formula & symmetry & system & method & remark & result \\
\hline
gallium nitride & - & pair made of S substituting for N and Be substituting for Ga, charge 0, Cs symmetry, local vibrational mode: the 5th highest of 5, mostly of atoms other than the defect's Be, in a phonon gap & DFT-r2SCAN & its lab check passed, but had no case like this & isotopic shift of the harmonic frequency on replacing ³²S with ³⁴S at one site 2.14 Å from the Be atom of the defect -4.6 cm⁻¹ \\
CaF2 & Fm-3m & interstitial H, charge +1, D2h symmetry, local vibrational mode: the 2nd highest of 3, a bend or wag of H across its bonds to F and F & DFT-r2SCAN & - & H→D isotope shift of the defect's harmonic vibrational frequency -471.2 cm⁻¹; harmonic H/D frequency ratio with the defect's H replaced by D 1.405 \\
bixbyite indium(III) oxide & - & pair made of N substituting for O and Ga substituting for In, charge +2, C1 symmetry, local vibrational mode: the highest of 2, mainly a stretch of O-N & DFT-r2SCAN & its lab check passed, but had no case like this & harmonic ¹⁴N → ¹⁵N isotope shift for the defect N atom -18.1 cm⁻¹; Δω$_{harm}$ (¹⁶O → ¹⁸O at an O site 1.37 Å from the defect N) -28.4 cm⁻¹ \\
gallium antimonide & - & pair made of H at an interstitial site and Be substituting for Ga, charge 0, C3v symmetry, local vibrational mode: the highest of 4, mainly a stretch of Sb-H & DFT-r2SCAN & rough, as the stretch pulls hard on its neighbours & H→D isotope shift of the defect's harmonic vibrational frequency -529.9 cm⁻¹; harmonic H/D frequency ratio with the defect's H replaced by D 1.409 \\
germanium & - & pair made of substitutional Si and substitutional B, at the measured lattice, charge -1, C3v symmetry, local vibrational mode: the 3rd highest of 4, 2-fold degenerate & DFT-r2SCAN & - & ²⁸Si→³⁰Si isotope shift of the harmonic frequency for the defect's Si atom -9.3 cm⁻¹ \\
indium phosphide & - & pair made of O substituting for P and O substituting for P, charge 0, C2v symmetry, local vibrational mode: the 2nd highest of 5, shared by the defect's O and O & DFT-r2SCAN & - & harmonic isotopic frequency shift on replacing ¹⁶O with ¹⁸O at both O sites of the defect -20.3 cm⁻¹ \\
gallium arsenide & - & C at an interstitial site, charge +1, C2v symmetry, local vibrational mode: the highest of 2, mainly a stretch of Ga-C & DFT-r2SCAN & - & ¹²C→¹³C isotope shift of the harmonic frequency for the defect's C atom -26.9 cm⁻¹ \\
HfZrO4 & Pc & C on O's site next to Ti on Hf's site, polar orthorhombic phase, Hf and Zr in alternate (001) planes, charge -2, at a 4-fold site of O, C1 symmetry, local vibrational mode: the only one, mainly a stretch of Ti-C & DFT-r2SCAN & its lab check passed, but had no case like this & ¹²C→¹³C isotope shift of the harmonic frequency for the defect's C atom -26.8 cm⁻¹; harmonic LVM isotope shift, ⁴⁶Ti substituted for ⁴⁸Ti at one Ti 1.88 Å from the defect's C 1.3 cm⁻¹ \\